{"compound": "Hf5Fe2Cu", "space_group": "P3m1", "method": "r2SCAN", "volume per atom [Å³ per atom]": 17.8}
{"compound": "NaAgXeO2", "space_group": "P-1", "method": "r2SCAN", "volume per atom [Å³ per atom]": 23.4}
{"compound": "C3Mn4V5", "space_group": "I4/mmm", "method": "r2SCAN", "volume per atom [Å³ per atom]": 11.2}
{"compound": "RhW2Zn", "space_group": "P4mm", "method": "r2SCAN", "volume per atom [Å³ per atom]": 14.8}
{"compound": "CrO4Ru", "space_group": "I4_1md", "method": "LAK", "volume per atom [Å³ per atom]": 10.5}
{"compound": "MoNO7Se", "space_group": "P2_1", "method": "r2SCAN+rVV10", "volume per atom [Å³ per atom]": 15.7}
{"compound": "TcSi3", "space_group": "Cmce", "method": "r2SCAN", "volume per atom [Å³ per atom]": 15.5}
{"compound": "Ba9Mo7Nb5O36", "space_group": "C2", "method": "PBEsol", "volume per atom [Å³ per atom]": 13.4}
{"compound": "GaP3N6", "space_group": "Pna21", "method": "r2SCAN+rVV10", "volume per atom [Å³ per atom]": 11.0}
{"compound": "BiIn5Se", "space_group": "C2/m", "method": "r2SCAN+rVV10", "volume per atom [Å³ per atom]": 28.9}
{"compound": "Zr2TaTc4C3", "space_group": "I4/mmm", "method": "r2SCAN", "volume per atom [Å³ per atom]": 13.2}
{"compound": "AuPCl", "space_group": "C2/m", "system": "no spin", "method": "r2SCAN+rVV10", "volume per atom [Å³ per atom]": 24.4}
{"compound": "BiCoGaO6", "space_group": "P2_1", "method": "r2SCAN+U+rVV10", "volume per atom [Å³ per atom]": 12.8}
{"compound": "MoN2Nb", "space_group": "P-6m2", "method": "r2SCAN", "volume per atom [Å³ per atom]": 10.5}
{"compound": "Bi5NiRh4", "space_group": "P4/mmm", "method": "r2SCAN+rVV10", "volume per atom [Å³ per atom]": 21.2}
{"compound": "Al3C6Mn4Mo2Ti3", "space_group": "Cmcm", "method": "r2SCAN", "volume per atom [Å³ per atom]": 11.2}